Computed values

crystal  system  theory  remark  result
H at the Σ19 (116)[1-10] symmetric tilt grain boundary in bcc Mo  one solute per 0.61 nm² of boundary area  r2SCAN meta-GGA  not checked against measurements  interstitial free-surface segregation energy relative to bulk Mo, solute left where the cleavage places it (negative when bound) -1.27 eV
O-segregated Mo(110)/TiN(001) coincidence interface  areal solute density 1/0.84 nm⁻², commensurate 12:10 surface cells, θ = 26.2°, ε(TiN) = -1.9%, -4.1%  r2SCAN meta-GGA  not checked against measurements; an idealized interface, with no sites tried inside the TiN; the fracture surfaces are metastable  free-surface segregation energy from an interstitial site in bulk Mo (negative if bound), solute on the TiN fracture surface -3.22 eV